Compound	Space group	System	Method	Remark	Result
ordered GeSe₀.₂₅S₀.₇₅	P1̄, no. 2	Ga-for-Ge substitution, an ordered alloy, on the 2i site with 3 S neighbours at a mean 2.44 Å	DD-RSH-CAM	this method missed its lab check	highest stable charge 1 e; lowest stable charge -1 e
indium phosphide	-	defect pair of a P-site vacancy and a Sn-for-In substitution, in its lowest form at each charge	DD-r2SCAN	-	relaxation volume (charge 0) -13.8 Å³; slope of the formation energy with tensile biaxial strain in the (001) plane (charge 0, minimum over orientations) 10 meV/%; slope of the formation energy with tensile biaxial strain in the (001) plane (charge 0, maximum over orientations) 148 meV/%; slope of the formation energy with tensile strain under uniaxial stress along [110] (charge 0, minimum over orientations) -23 meV/%; slope of the formation energy with tensile strain under uniaxial stress along [110] (charge 0, maximum over orientations) 126 meV/%
Al2SbAs	P-4m2	Ir on Al's site, an ordered alloy, in the growth that favours it most, with chemical potentials relative to the elements of -1.59 eV for Ir and -0.48 eV for Al	r2SCAN+rVV10 with HSE06 band edges	not checked against measurements	formation energy with Fermi level at valence band top (charge +2) 2.93 eV; formation energy with Fermi level at valence band top (charge +1) 3.01 eV; formation energy with Fermi level at valence band top (charge 0) 3.47 eV; formation energy with Fermi level at valence band top (charge -1) 4.69 eV; formation energy with Fermi level at valence band top (charge -2) 6.44 eV; formation energy with Fermi level in mid gap 3.47 eV
O diffusion along the Σ19 (116)[1-10] symmetric tilt grain boundary in bcc Mo	-	-	GGA-PBEsol	the same calculation in r2SCAN missed its lab check	segregation energy from its most stable site in bulk Mo (negative if bound) -2.64 eV
Al(MeCp)(CH3)2 adsorbed on Al-terminated D023-ZrAl3(110)	-	-	rev-vdW-DF2	this method missed its lab check on binding energies; some starts fell apart, so it may be short-lived	harmonic free energy of adsorption at 10 Pa (200 °C) -0.06 eV; harmonic free energy of adsorption at 10 Pa (300 °C) 0.25 eV; harmonic free energy of adsorption at 10 Pa (400 °C) 0.55 eV
tantalum diboride	P6/mmm, no. 191	vacancy-assisted Cr migration, on Ta's site, paired with a vacancy of Ta	r²SCAN	this method missed its lab check; the ideal crystal is unstable in this method	activation energy of diffusion at a fixed vacancy concentration 5.50 eV
gallium arsenide	-	W at an interstitial site, charge +3, spin 3/2, about Td symmetry, nucleus: As with 4 Ga at 2.45 to 2.47 Å, 6.33 Å from the atom with the most spin, mean of 24 alike	HSE	the isotropic part lacks core polarization; in a test radical the isotropic part was over 25% off the all-electron value	principal ⁷⁵As hyperfine value (smallest in size) 0.08 MHz; principal ⁷⁵As hyperfine value (middle in size) 0.12 MHz; principal ⁷⁵As hyperfine value (largest in size) 1.02 MHz
reaction Si2H6* → 2 SiH3* on Co/Si-terminated CoSi(100) precovered with 3.2 Me-amd per nm²	-	1.56 nm² cell, Me-amd: N,N'-dimethylacetamidinate	r2SCAN+rVV10//rev-vdW-DF2	not checked against measurements; it may split as it lands; the layer has a lower arrangement that the search missed; the slab's lower magnetic state isn't used	reaction energy (each species adsorbed separately) -0.64 eV
surface reaction SiCl* + H* → HCl* + Si* on the Co/Si-terminated CoSi₂(110) surface	-	-	optB88-vdW//rev-vdW-DF2	not checked against measurements	reaction energy (each species adsorbed separately) 1.37 eV
RhAl	Pm-3m	Ga migration by the vacancy mechanism, on Rh's site, paired with a vacancy of Rh	optB86b-vdW on r2SCAN geometries	not checked against measurements	solute-vacancy binding energy (positive if they attract) 0.17 eV
the gas-phase ligand exchange MoO(CH3)3Cl + Al(CH3)3 → MoO(CH3)4 + Al(CH3)2Cl	-	-	CCSD(T)//ωB97X-D3(BJ)	not checked against measurements	reaction enthalpy at 298 K 8.2 kJ/mol
Ti	P63/mmc	Be migration by the vacancy mechanism, on Ti's site, paired with a vacancy of Ti	RPBE on r2SCAN geometries	the same calculation in r2SCAN missed its lab check on differences between solutes	activation energy of diffusion with equilibrium vacancies 3.01 eV; activation energy of diffusion at a fixed vacancy concentration 0.92 eV